ZrSn3S8 [C2/m] by PBE0@PBE => computed Eg 2.08 eV
trigonal Ag3CdMg2 [P-3m1, trigonal] by PET-MAD-S 1.6 (machine-learned potential) => GH 26.30 GPa, Hill-averaged Young's modulus 70.03 GPa, ω_max(Γ) of the simulation cell 224.6 cm⁻¹, energy of mixing ΔE_mix (reference states: MgAg and CdAg, both in space group Pm-3m) -1.823 meV atom⁻¹, Poisson's ratio from the Hill-averaged bulk and shear moduli 0.331, polycrystalline longitudinal sound velocity 3.761 km s⁻¹
MoSeTe3W, two-dimensional structure by r2SCAN (remark: doubtful) => CBM depth below vacuum 4.59 eV
rhombohedral Li2O6SbTa [R-3, rhombohedral], (11-20)-oriented surface, film thickness 7.8 Å by r2SCAN => E_vac − E_VBM 7.48 eV
hexagonal CoGeMn [P63/mmc, hexagonal], (11-20)-oriented surface, film thickness 6.1 Å by PBEsol => electronic density of states near the Fermi level (within about 0.2 eV) 0.903 states/eV per atom, spin polarisation of the electronic states near the Fermi level -24.36 %, largest local magnetic moment (spin contribution) 3.264 μB
monoclinic AlAs3In2 [Cc, monoclinic], (010)-oriented surface, film thickness 12.8 Å by PBEsol => computed lowest direct band-gap energy E_dir 0.864 eV
monoclinic CNNb2 [C2/m, monoclinic] by RPBE (remark: doubtful: it includes the strain energy of another functional's geometry) => formation energy per atom -0.85 eV atom⁻¹
rhombohedral AlO6Sc2Y [R3, rhombohedral] by r2SCAN+rVV10 (remark: doubtful) => harmonic mean of the directional hole effective masses 2.326 m_e